Simulation summary

## CaFe2Al10 [Cmcm]
r2SCAN results
Weiss temperature θW: 124 K

## SrZr4(PO4)6 [R-3], at 300 K
r2SCAN results
median phonon mean free path for heat conduction: 2.6 nm
median heat-carrier lifetime: 1.4 ps

## Hf4AuGaC2 [P-6m2]
r2SCAN results
gold electric field gradient (Vzz): -41.0 ×10²¹ V/m²
electric field gradient asymmetry η at the gold nucleus: 0.00
Au quadrupolar coupling constant CQ (absolute value): 542 MHz
highest Au NQR frequency: 271 MHz

## wurtzite AlN [P63mc], Ti on Al's site
DD-RSH-CAM results
classical energy barrier for hole capture by multiphonon emission at charge 0: 2.47 eV
emission peak energy for radiative hole capture in charge state 0: 3.02 eV

## double perovskite Ba2MgUO6
r²SCAN+SOC results
remark: The undoped crystal's own electrons and holes change the coefficient by 10 μV/K or more up to 10¹⁸ per cm³ at 900 K, and the second set's often at heavier doping and lower temperature too. Those values hang on the gap, and on giving electrons and holes the same relaxation time. r2SCAN usually makes a gap too narrow. HSE06 gives these bands a gap of 3.63 eV; The electrons are so heavy that they may hop rather than move in bands, which the calculation assumes
undoped Seebeck coefficient at 900 K in the density-of-states scattering model: 1229 uV/K

## gold(I) iodide [Cmme], 197Au Mössbauer spectrum
r²SCAN+rVV10 results
QS(Au): -2.79 mm/s
gold electric field gradient (Vzz): -26.3 ×10²¹ V/m²
electric field gradient asymmetry η at the gold nucleus: 0.10

## ZnInON [Pmc21], holes
HSE06+SOC results
max. power factor/τ (T = 300 K): 16 ×10¹⁰ W/(m K² s)
max. power factor/τ (T = 600 K): 43 ×10¹⁰ W/(m K² s)
max. power factor/τ (T = 900 K): 70 ×10¹⁰ W/(m K² s)

## m-hafnium oxide, barium–carbon complex (Ba(Hf)–C(O))
HSE06 results
remark: the host may rearrange around Ba_Hf–C_O(+6); Ba_Hf–C_O(+6) may not be converged; the host may rearrange around Ba_Hf–C_O(+4); Ba_Hf–C_O(+4) may not be converged
(6+/4+) thermodynamic transition level above the valence band edge: 0.41 eV
(6+/4+) thermodynamic transition level below the conduction band edge: 5.31 eV

## amorphous Hf2Si2O5N2, N vacancy, mean over sites
HSE06 results
remark: this method missed its lab check in oxides; a learned potential made the glass
Et − EV, vertical transition +3 → +2: 3.59 eV
unrelaxed charge transition level, energy below E_CBM, +3 → +2 in the +3 geometry: 0.87 eV
Et − EV, vertical transition +2 → +3: 0.52 eV
unrelaxed charge transition level, energy below E_CBM, +2 → +3 in the +2 geometry: 3.87 eV
Et − EV, vertical transition +2 → +1: 3.48 eV
unrelaxed charge transition level, energy below E_CBM, +2 → +1 in the +2 geometry: 0.91 eV

## La6PdZn [I4/mmm]
r2SCAN results
palladium electric field gradient (Vzz): -1.85 ×10²¹ V/m²
electric field gradient asymmetry η at the palladium nucleus: 0.00
Pd quadrupolar coupling constant CQ (absolute value): 29.5 MHz
highest Pd NQR frequency: 8.84 MHz
zinc electric field gradient (Vzz): -2.75 ×10²¹ V/m²
Zn quadrupolar coupling constant CQ (absolute value): 8.11 MHz

## Bi2MnSnO6 [R3]
r²SCAN+U results
√⟨u²⟩ per Cartesian component for Bi at 298 K: 0.088 Å
√⟨u²⟩ per Cartesian component for Mn at 298 K: 0.088 Å
√⟨u²⟩ per Cartesian component for Sn at 298 K: 0.073 Å
√⟨u²⟩ per Cartesian component for O at 298 K: 0.096 Å

## Ti4Ir2Pt3 [C2/m]
r2SCAN results
iridium electric field gradient (Vzz): 13.1 ×10²¹ V/m²
electric field gradient asymmetry η at the iridium nucleus: 0.46
Ir quadrupolar coupling constant CQ (absolute value): 259 MHz
highest Ir NQR frequency: 134 MHz

## Sc2GeO5 [C2/c], electron transport
r²SCAN+SOC results
max. power factor/τ (T = 300 K): 6.6 ×10¹⁰ W/(m K² s)
max. power factor/τ (T = 900 K): 13 ×10¹⁰ W/(m K² s)

## Mn2PS6 [P-31m]
r²SCAN+SOC results
magnetocrystalline anisotropy constant: -0.13 MJ/m³
magnetocrystalline energy: -0.067 meV per magnetic atom

## NbFeB3 [Cmcm]
r²SCAN+SOC results
magnetocrystalline anisotropy constant: 0.0048 MJ/m³
magnetocrystalline energy: 0.0013 meV per magnetic atom

## KPbFeOF6 [P21/m]
r²SCAN+U shifted to the HSE06 gap results
refractive index along the b axis at 589 nm: 1.58
589 nm refractive index along an indicatrix axis inclined at 55° to a: 1.58
n at 589 nm along the indicatrix axis 33° from the crystallographic c axis: 1.63

## CaNiPtSi2 [I-4m2]
r2SCAN results
platinum electric field gradient (Vzz): -3.78 ×10²¹ V/m²
electric field gradient asymmetry η at the platinum nucleus: 0.00
electric field gradient asymmetry η at the silicon nucleus: 0.47

## Ba3IrIn2 [C2/c], 193Ir Mössbauer spectrum
r2SCAN results
QS(Ir): -6.67 mm/s
iridium electric field gradient (Vzz): -43.2 ×10²¹ V/m²
electric field gradient asymmetry η at the iridium nucleus: 0.10

## Bi2Se2S [R-3m], electrons
r²SCAN+SOC results
remark: The undoped crystal's own electrons and holes change the coefficient by 10 μV/K or more up to 10¹⁸ per cm³ at 300 K, up to 10¹⁹ at 600 K and up to 10¹⁹ at 900 K, and the second set's often at heavier doping and lower temperature too. Those values hang on the gap, and on giving electrons and holes the same relaxation time. r2SCAN usually makes a gap too narrow. HSE06 gives these bands a gap of 0.13 eV
thermoelectric power (TEP) at 900 K with doping of 1e+18 per cubic centimetre: -30 uV/K

## BaSr2Sb2 [P-3m1]
r²SCAN+SOC results
remark: The undoped crystal's own electrons and holes change the coefficient by 10 μV/K or more up to 10¹⁸ per cm³ at 900 K, and the second set's often at heavier doping and lower temperature too. Those values hang on the gap, and on giving electrons and holes the same relaxation time. r2SCAN usually makes a gap too narrow. HSE06 gives these bands a gap of 1.58 eV
intrinsic carrier concentration at 600 K: 2.6e+14 cm⁻³

## a-Al0.49Si0.19La0.18Hf0.14O1.15N0.34
r²SCAN+U with HSE06's shift results
remark: a learned potential made the glass
theoretical band gap energy by the Tauc method: 4.730 eV
refractive index (633 nm): 1.923

## Cu2AuAl [P4/mmm]
r2SCAN results
gold electric field gradient (Vzz): -7.31 ×10²¹ V/m²
electric field gradient asymmetry η at the gold nucleus: 0.00

## dichromium carbide [P-3m1]
r2SCAN results
remark: The state that began with all its spins parallel has lost its moments, and lies 56 meV per spin above this order in r2SCAN, which is far less than parallel spins do in the model. So its spins don't follow the model, and none of these values can be relied on
Weiss temperature θW: -1170 K

## HgCd4Te5 [R3m], holes in the valence band
r²SCAN+SOC results
remark: The undoped crystal's own electrons and holes change the coefficient by 10 μV/K or more up to 10¹⁸ per cm³ at 600 K and up to 10¹⁹ at 900 K, and the second set's often at heavier doping and lower temperature too. Those values, of which some even have their sign reversed, hang on the gap, and on giving electrons and holes the same relaxation time. r2SCAN usually makes a gap too narrow. HSE06 gives these bands a gap of 0.75 eV
peak τ-scaled power factor σS²/τ at 900 K under the constraint abs(S) ≥ 100 μV K⁻¹: 17 ×10¹⁰ W/(m K² s)